First-principles data

* Pt2Se3S [P-3m1]: r2SCAN+rVV10 electron affinity of the monolayer 4.44 eV, layer thickness between outermost atomic planes 2.72 angstrom, relaxation strain of the exfoliated layer -1.0 %, interlayer d-spacing of the bulk 5.30 angstrom, closest interlayer contact distance 3.37 angstrom
* VGa [P4/mmm], (100) surface, ending in half a plane of V over Ga: r²SCAN μ_loc (topmost V atoms) 1.95 μB
* Ca4IrO6 [R-3c], O migration by the vacancy mechanism, path: the easiest that leads in all three directions: r2SCAN on a learned potential's paths migration energy for three-dimensional diffusion 1.20 eV
* pseudocubic Si3P4 [P-43m], phosphorus vacancy (V_P), at the defect's most favorable μ limit: r2SCAN with HSE06 band edges defect formation energy at mid-gap 2.50 eV
* LiBeP [P4/nmm], interstitial H, in the growth that favours it most: r2SCAN with HSE06 band edges (remark: further charges may be stable) formation energy in the +1 charge state with the Fermi level at the valence band maximum 1.28 eV, formation energy in the -1 charge state with the Fermi level at the valence band maximum 3.21 eV
* Ni4FeY(010) surface [Cmmm], terminated by YFe over Ni: r²SCAN E_vac − E_F 3.50 eV
* monoclinic HfO2, calcium–silicon complex (Ca_Hf–Si_Hf): PBE0 (remark: some electrons of Ca_Hf–Si_Hf(-3) may be the host's own) ε(2-/3-) − E_v 5.61 eV
* MoYB4(100) surface [Pbam], terminated by B (out of YMoB) over B, YMo (out of YMoB), B, B, B, B, YMoB, B, B, YMoB and B, from the bulk band edges: HSE ionization energy 4.64 eV